Computed values

| compound | space group | functional | O 2p electron count per atom (filled states) | normalized first moment of the occupied O 2p projected density of states about the VBM [eV] | N 2p electron count per atom (filled states) | normalized first moment of the occupied N 2p projected density of states about the VBM [eV] | H 1s electron count per atom (filled states) | normalized first moment of the occupied H 1s projected density of states about the VBM [eV] |
|---|---|---|---|---|---|---|---|---|
| triclinic C6H24Ba2N2NiO24 | No. 2 | r2SCAN+U+rVV10 | 4.8 | -3.73 | 1.8 | -8.21 | 0.4 | -6.69 |